formula & symmetry & case & method & ΔH$_{f}$ [eV atom⁻¹] & measured \\
\hline
hexagonal Lu$_{2}$RuAl$_{3}$ & P6$_{3}$/mmc, No. 194 & - & DFT (r2SCAN) & -0.7 & - \\
BaCu5Si3 & Cmcm & - & DFT (r2SCAN) & -0.2 & - \\
tetragonal CaY$_{4}$Bi$_{5}$ & I4/m, No. 87 & - & DFT (r2SCAN) & -1.1 & - \\
monoclinic KBa$_{4}$GaAs$_{2}$Te$_{3}$ & P2$_{1}$/c, No. 14 & - & r2SCAN+rVV10 & -1.5 & - \\
rhombohedral Mg$_{2}$P$_{2}$Se$_{6}$ & R$\bar{3}$, No. 148 & - & r2SCAN+rVV10 & -0.7 & - \\
Sr2LuGaSe5 & Cmc21 & - & DFT (r2SCAN) & -1.9 & - \\
ordered Ba$_{0.5}$Sr$_{0.5}$Rh$_{2}$As$_{2}$ & No. 65 & - & DFT (r2SCAN) & -0.9 & - \\
Ta3Mo2Bi2 & P4/mmm & - & DFT (r2SCAN) & 0.0 & - \\
AlTaO4 & P2/c & - & hybrid DFT (HSE06) & -3.0 & - \\
triclinic LiCu$_{4}$Mg$_{9}$BeAl$_{5}$Te$_{20}$ & P1, No. 1 & - & r2SCAN+rVV10 & -0.7 & - \\
orthorhombic In(OH)S & Cmc2$_{1}$, No. 36 & - & HSE06+D3 & -1.0 & - \\
tetragonal La$_{2}$Sc$_{2}$Sn$_{2}$O & I4/mmm, No. 139 & - & DFT (r2SCAN) & -1.6 & - \\
cubic TaRe$_{24}$Al$_{4}$ & I$\bar{4}$3m, No. 217 & non-spin-polarized & DFT (r2SCAN) & -0.1 & - \\
W(NH3)O3 & P1 & - & r2SCAN+rVV10 & -1.4 & - \\
orthorhombic Si$_{2}$(CN$_{2}$)N$_{2}$ & Aea2, No. 41 & - & r2SCAN+rVV10 & -0.8 & - \\
rhombohedral AgF$_{2}$ & R$\bar{3}$m, No. 166 & - & DFT (r2SCAN) & -1.2 & AgF2 (Pbca): formation enthalpy -86 kcal/mol (298 K) \\
orthorhombic KIn$_{3}$C$_{2}$ & Pmmm, No. 47 & - & DFT (r2SCAN) & -0.1 & - \\
hexagonal Gd$_{2}$Fe$_{2}$I & P6$_{3}$/mmc, No. 194 & - & DFT (r2SCAN) & -0.4 & - \\
rhombohedral GeAs & R$\bar{3}$, No. 148 & - & DFT (r2SCAN) & 0.0 & - \\
tetragonal GaCrMoO$_{6}$ & P4$_{2}$nm, No. 102 & - & r2SCAN+U & -2.1 & - \\
orthorhombic Cs$_{2}$MgTiO$_{4}$ & Pca2$_{1}$, No. 29 & - & r2SCAN+rVV10 & -2.7 & - \\
monoclinic Ag$_{12}$Cd$_{5}$Sn$_{5}$TcSiTe$_{12}$Se$_{12}$ & C2, No. 5 & - & r2SCAN+rVV10 & -0.2 & - \\
cubic Ni$_{12}$Si$_{3}$As & Im$\bar{3}$m, No. 229 & - & DFT (r2SCAN) & -0.4 & - \\
Rb7Ce3EuGdS12 & P2 & - & r2SCAN+rVV10 & -1.9 & - \\